Simulation summary

[WC] ScRuAl₅ (P4/mmm), Au atom occupying a Ru lattice site, sublattice concentration 1/4: density of states within about 0.4 eV of the Fermi level = 0.335 states/eV per atom
[optB88-vdW] IrPt3 (P4/nmm), (100) surface, 8.2 Å film (remark: doubtful: it includes the strain energy of another functional's geometry): surface energy = 2.40 J/m2
[r²SCAN+rVV10] PdNi₅(101̄0) surface (P3̄m1), 11.0 Å thick film: density of states within about 0.2 eV of the Fermi level = 1.005 states/eV per atom, spin polarisation near the Fermi level = -70.50 %, largest spin moment on one atom = 1.009 μB
[r2SCAN] PdNi₄Cu₃ (P2/c), Zn atom occupying a Cu lattice site (site 1 of 2), sublattice concentration 1/12: lattice constant a = 4.354 Å, lattice constant b = 5.140 Å, lattice constant c = 8.388 Å, mean distance from the doped site to its 12 nearest neighbours = 2.548 Å, change in volume per atom = 0.351 %
[PBEsol] CuF₃, Br atom occupying a F lattice site in a sheet, sublattice concentration 1/24 (remark: doubtful: two programs disagree under PBEsol): net spin moment of the cell = 16 μB, largest spin moment on one atom = 1.093 μB
[LDA] RhAl₆Ge₂(101̄0) surface (P6̄2m), 17.5 Å thick film (remark: doubtful: it includes the strain energy of another functional's geometry): surface energy = 0.93 J/m2
[r²SCAN+SOC] ScTi₄Ir₅ (P4/mmm) (remark: doubtful: it includes the strain energy of another functional's geometry): formation energy = -0.96 eV/atom
[r2SCAN] InAlSe₂(1 0 0) surface (I4/mcm), 12.2 Å thick film: mean distance to the nearest neighbour = 2.524 Å, distance between the film's outermost nuclei = 10.73 Å, shortest distance between two atoms = 2.392 Å
[HSE06] RbBrF₂ (R3̄m): computed band gap = 4.63 eV
[BEEF-vdW] Sr4Ga3Ge (Pmm2), neutral O interstitial, 32-atom cell: density of states within about 0.4 eV of the Fermi level = 0.608 states/eV per atom
[MACE-MPA-0 (machine-learned potential)] MnCo₃Ni₄Al₈ (I4/mmm): volume = 11.9 Å³/atom
[PBEsol] CaAu4Ag2 (I4/mmm), (101) surface, 12.8 Å film: computed band gap = 0.00 eV
[PBEsol] Pt₅Cu(1 0 0) surface (C2/m), 5.8 Å thick film: work function = 5.82 eV
[HSE06] Sc₄AsSb₃ (Cmmm), neutral interstitial H, 32-atom supercell, referenced to the pure elements (remark: doubtful: it includes the strain energy of another functional's geometry): formation energy = 1.06 eV
[HSE06] Nb₄CrSi₃(1 0 1) surface (I4/mcm), 10.9 Å thick film: density of states within about 0.2 eV of the Fermi level = 0.400 states/eV per atom
[MS1] La₂HfO₅ (Cmcm), neutral interstitial H, 48-atom supercell, referenced to the pure elements (remark: doubtful: it includes the strain energy of another functional's geometry): formation energy = 1.79 eV
[r2SCAN] Cu₂AlS₃ (Cm): volume = 18.1 Å³/atom
[r2SCAN] MgCd₂Hg₂Te₅ (Cm), In atom occupying a Cd lattice site (site 2 of 2), sublattice concentration 1/6: lattice constant a = 8.100 Å, lattice constant b = 4.671 Å, lattice constant c = 18.93 Å, mean distance from the doped site to its 4 nearest neighbours = 2.891 Å, change in volume per atom = 1.188 %
[PBEsol] Cu₃Sn(112̄0) surface (P6₃/mmc), 5.5 Å thick film: surface energy = 1.07 J/m2
[PBEsol] LiInF3 (P-1): transverse speed of sound in a polycrystal = 1.447 km/s, elastic Debye temperature = 193.9 K
[PBEsol] UIrSn(101̄0) surface (P6̄2m), 12.6 Å thick film: work function = 3.31 eV
[r2SCAN] ZnSnSiO₅ (Amm2), neutral Zn-on-Sn antisite defect, 48-atom supercell, referenced to the pure elements (remark: doubtful: it includes the strain energy of another functional's geometry): formation energy = 2.74 eV
[LDA] CoPdP(1 0 0) surface (P4/nmm), 8.9 Å thick film (remark: doubtful: it includes the strain energy of another functional's geometry): surface energy = 2.06 J/m2
[r²SCAN+SOC] Ti₂Si₂MoC₅ (R3m), neutral C vacancy (next to 1 Mo and 3 Si), 40-atom supercell, referenced to the pure elements (remark: doubtful: it includes the strain energy of another functional's geometry): formation energy = 1.52 eV